chalcopyrite silver gallium selenide (#122) | r²SCAN | incompressibility 57 GPa; vs experiment: bulk modulus 54.8 GPa (chalcopyrite)
Ni3Sb4Th3 (#220) | r²SCAN | incompressibility 112 GPa
Al3Li (#139) | r²SCAN | incompressibility 68 GPa
AlRe (#129) | r²SCAN | incompressibility 238 GPa
TiW5Ge2 (Pmma) | r²SCAN | incompressibility 228 GPa
I6Ni2Sn (#160) | r2SCAN+rVV10 | incompressibility 19 GPa
Bi7InS12 (Pm) | r2SCAN+rVV10 | incompressibility 34 GPa
Au2Hf3N2 (#166) | r²SCAN | incompressibility 186 GPa
Cs2Sc6Se9 (P-31m) | r²SCAN | incompressibility 43 GPa
BiIMgSr (#164) | r2SCAN+rVV10 | incompressibility 21 GPa
IrNb6Sn (#200) | r²SCAN | incompressibility 197 GPa
In4Sr5 (#12) | r²SCAN | incompressibility 26 GPa
P2S3Si3 (#225) | r²SCAN | incompressibility 25 GPa
Sr5Au2O7 (C2/m) | r²SCAN | incompressibility 88 GPa
AsGa3Mo3Si2 (#5) | r2SCAN+rVV10 | incompressibility 190 GPa
CaMoN4Ti2 (#194) | r²SCAN | incompressibility 246 GPa
Ag2BiNbO6 (#146) | r²SCAN | incompressibility 92 GPa
GaMnNb4Si2 (#140) | r²SCAN | incompressibility 179 GPa
CsO6Rh3 (#12) | r²SCAN | incompressibility 109 GPa
C15 Fe2Sc | r²SCAN | incompressibility 113 GPa
IrRu3Y2 (#166) | r²SCAN | incompressibility 180 GPa
O9Ru3Y (#36) | r2SCAN+rVV10 | incompressibility 87 GPa
AgCsTe (#198) | r²SCAN | incompressibility 24 GPa
Sc3O4F (Cc) | r²SCAN | incompressibility 149 GPa